Calculations on a single Mn adatom on Rh(111) under 3% of biaxial compression with DFT (PBEsol) yield a d_TS(ad–Rh), shortest, lowest-barrier hop of 2.38 Å, a transition-state height above the clean surface's topmost atom, for the lowest-barrier hop of 1.96 Å, an atoms-in-molecules (AIM) charge at the saddle point of the minimum-barrier hop of 0.65 e and a magnitude of the Hirshfeld atomic spin population N↑ − N↓ of the adatom at the easiest hop's saddle point of 4.23 μ_B.
With DFT (PBEsol), we obtain for a single Co adatom on two layers of pseudomorphic Rh on Ir(111) (remark: the added element's arrangement is assumed) a d_TS(ad–Rh), shortest, lowest-barrier hop of 2.26 Å, a transition-state height above the clean surface's topmost atom, for the lowest-barrier hop of 1.71 Å, an atoms-in-molecules (AIM) charge at the saddle point of the minimum-barrier hop of 0.31 e and a magnitude of the Hirshfeld atomic spin population N↑ − N↓ of the adatom at the easiest hop's saddle point of 2.21 μ_B.